ordered In₀.₂₅Ga₀.₂₅Al₀.₅Sb [P4̄m2, no. 115] by TASK => electron effective mass m* 0.14 m₀
SrHN [I4mm] by PBEsol+D3(BJ) => electron effective mass m* 0.29 m₀
Na₂Ga₂O₂SSe [Pm, no. 6] by TASK => electron effective mass m* 0.35 m₀
Au2Bi2O2SSe [P4mm] by HSE06+D3(BJ) => electron effective mass m* 0.26 m₀